ZrTi2N (space group Cmmm, no. 65), neutral Ti vacancy (V_Ti), vs. pure elements, 36 atoms/cell by r2SCAN+rVV10 -> defect formation energy 4.1 eV
Hf2Ni3CuAl2 (space group P3m1, no. 156), neutral Ni interstitial (Ni_i), vs. pure elements, 32 atoms/cell by HSE06 (remark: doubtful: it includes the strain energy of another functional's geometry) -> defect formation energy 0.3 eV
HfNbPtS6 (space group P3m1), neutral S-on-Hf antisite, 36-atom cell, from the pure elements by PET-OMat-S (machine-learned potential) (remark: doubtful: it includes the strain energy of another functional's geometry) -> defect formation energy 6.4 eV
MnCo3Ga2 (space group Cmmm), neutral Ga-on-Mn antisite, 24-atom cell, from the pure elements by PBEsol -> defect formation energy -0.7 eV